Calculated properties

HSE06 predicts that a vacancy on the Pr sublattice (V_Pr) in LiPrO2 (lithium praseodymium oxide) [No. 14] (remark: further charges may be stable; 4f levels left out) has a trap level E_t − E_v (1+/1−) of 0.98 eV, a trap depth E_c − E_t (1+/1−) of 3.98 eV, a trap level E_t − E_v (1−/3−) of 1.18 eV and a trap depth E_c − E_t (1−/3−) of 3.77 eV. HSE06 gives interstitial H (H_i) in Cu2ZnSiTe2S2 [No. 5] a trap level E_t − E_v (1+/1−) of 0.66 eV and a trap depth E_c − E_t (1+/1−) of 1.12 eV. r2SCAN with HSE06 band edges predicts that Ta substituting for Ti (Ta_Ti) in BaTi2F10 (barium titanium fluoride) [No. 15] (remark: further charges may be stable; Its formation energy is below zero at every Fermi level, so either the crystal takes up this defect in bulk, or a competing phase that would limit it isn't listed) has an unpaired electron number in the q = +1 state of 0.00 and an unpaired electron number in the q = 0 state of 1. r2SCAN on a learned potential's paths predicts that Mg vacancy hopping in corundum-type Mg4Ta2O9 [No. 165] (ion charge: 2, path: the easiest that leads in all three directions) has an activation energy for migration in all three dimensions of 1.40 eV. When CsI (Pm-3m) is measured, the ionisation energy is 6.4 eV (photoemission threshold). r2SCAN+rVV10 predicts that a (211)-oriented B2 caesium iodide surface (top layer a half layer of CsI, then CsI, from the bulk band edges) has an ionization potential of 5.46 eV. r2SCAN+rVV10 gives the (10-10) surface plane of AISe (AgInSe2) [No. 156] (top layer a half layer of InSe, then AgSe) a work function Φ of 5.33 eV. r²SCAN predicts that a neutral vacancy on the Mn sublattice (V_Mn) in L10 MnGa [No. 123] (Mn-rich) has an E_f (unrelaxed) of 1.01 eV and a change in total magnetization of 3.4 μB. r2SCAN+rVV10 with HSE06 band edges gives interstitial H (H_i) in cristobalite-like germanium(IV) selenide [No. 122] (in the growth that favours it most) an E_form at the VBM (q = +1) of 0.34 eV and an E_form at the VBM (q = -1) of 3.20 eV.